B3 AlP, In atom occupying an Al lattice site, neutral, defect concentration 1 × 10²⁰ cm⁻³ / r2SCAN + T-matrix and Boltzmann transport (remark: this method missed its lab check) / mean defect scattering rate of 1 THz phonons: 0.50 ns⁻¹ / mean defect scattering rate of 1.5 THz phonons: 4.8 ns⁻¹ / mean defect scattering rate of 2 THz phonons: 55 ns⁻¹ / mean defect scattering rate of 3 THz phonons: 120 ns⁻¹ / mean defect scattering rate of 4 THz phonons: 70 ns⁻¹ / mean defect scattering rate of 6 THz phonons: 64 ns⁻¹
gas-phase SiH3 elimination from Bi(SiH3)⁺ leaving bare Bi⁺ / ωB97M-V//ωB97X-D3(BJ) (remark: not checked against measurements; an atom's spin-orbit lowering may be too small) / E_diss at 0 K: 1.77 eV
InGaZnO4 (P2/m, monoclinic), S atom occupying an O lattice site, ordered cation arrangement, at the O site with 2 Ga and 2 Zn nearest neighbours, mean distance 2.03 Å, net magnetization 0 μB in charge state +2 and 1 μB in charge state +1, metastable structure in charge state +2 / DD-r2SCAN (remark: one charge is never the lowest (negative U); a lower electronic state was found; such values missed their lab check) / structural relaxation energy of the q = +2 state from the atomic positions of the q = +1 state: 1.96 eV
gas-phase dissociative electron attachment e⁻ + WF5(OiPr) → WF4(OiPr)⁻ + F / PBE0-D3(BJ)//ωB97X-D3(BJ) (remark: not checked against measurements) / thermochemical onset at 0 K: 3.35 eV